Simulation summary

When Ga4P3As [P3m1] is calculated with optB86b-vdW, the average volume per atom is 21.1 Å³ per atom.
We ran BEEF-vdW on chalcopyrite AgTlSe2 (under biaxial strain of -2.25% in the (100) plane) and found that its ΔE vs. the undeformed cell is 2.926 meV/atom and its average in-plane stress (tensile positive) is -0.658 GPa.
When chalcopyrite CuGaSe2 (at 2 GPa) is calculated with r2SCAN0, the computed minimum direct band gap is 2.354 eV. Experiment gives CuGaSe2 (chalcopyrite, I-42d) at ambient pressure a band gap of 1.7 eV (298 K).
We ran PET-OMAD-S (machine-learned potential) on Hg4S2SeTe [Cm] and found that its average volume per atom is 23.1 Å³ per atom.
We ran DFT-HSE06 on Cd5S2Se2Te [I-4m2] and found that its effective mass of electrons is 0.12 m_e.
We ran DFT-PBEsol on Pd2AgCu3 intermetallic [P4/mmm] and found that its lowest zone-center optical phonon frequency (negative if imaginary) is 106.4 cm^-1, its phonon-limited basal-plane resistivity at 300 K is 2.786 μΩ-cm, its phonon-limited resistivity along the c axis at 300 K is 2.800 μΩ-cm, its dimensionless electron–phonon coupling λel-ph is 0.100 and its 300 K electron mean free path is 49.26 nm.
We ran MACE-MPA-0 (machine-learned potential) on Rb4HCl3 [Cmmm] and found that its formation energy is -1.58 eV per atom.
When Ba2Pd2SiGe5 [Amm2] (applied [010]–[100] shear of +3.6%) is calculated with DFT-r2SCAN (remark: without LO-TO splitting), the highest-frequency Γ mode without LO–TO splitting is 268 cm^-1.
We ran mBEEF on the indium gold antimonide InAu2Sb [R-3m] and found that its formation energy is -0.19 eV per atom.
When Ba2HfS2Se2 [I4/mmm] (under biaxial strain of +2.4% in the (001) plane) is calculated with DFT-HSE06, the unit-cell parameter a is 5.079 Å, the c is 16.20 Å, the density is 5.366 g/cm3, the average distance from each atom to its closest neighbor is 2.767 Å, the shortest S–neighbor distance in the first coordination shell is 2.539 Å and the maximum distance from S to its first-shell neighbors is 2.539 Å.
When the tantalum niobium nitride Ta5NbN6 [Imm2] is calculated with PET-MAD-S 1.6 (machine-learned potential), the G_Hill is 177.3 GPa, the Young's modulus E in the Hill approximation is 438.1 GPa, the Voigt-Reuss-Hill Poisson ratio ν_VRH is 0.235, the vL (polycrystal) is 6.255 km s⁻¹, the polycrystalline transverse sound velocity is 3.680 km s⁻¹ and the Debye temperature from elastic constants is 539.0 K.
When HgZn3Se3Te [P3m1] is calculated with r2SCAN+rVV10, the formation energy is -0.57 eV per atom.
We ran DFT-PBEsol on Ga4Se3STe2 [Cm] and found that its directionally averaged hole effective mass (harmonic mean) is 0.393 m_e, its highest Γ-point phonon frequency of the simulation cell is 338.9 cm^-1 and its excess enthalpy over a mechanical mixture of I41md Ga2Se2Te and I41md Ga2S2Te is 0.089 meV/atom.
When AuGeAs2 [C2/m] (at 5 GPa) is calculated with HISS+SOC, the average volume per atom is 18.8 Å³ per atom.
We ran PBEsol+D3(BJ) on In2AlGaS2Se2 [Pm] (remark: doubtful: it includes the strain energy of another functional's geometry) and found that its excess enthalpy over a mechanical mixture of Pm InGaSSe and Pm InAlSSe is 5.386 meV/atom.
We ran AM05 on B1 CdSe (under biaxial strain of -1% in the (001) plane) and found that its mean density of states in a window of roughly ±0.2 eV centred on EF is 0.290 states/eV per atom and its ⟨vF⟩ is 4.180 10⁵ m/s.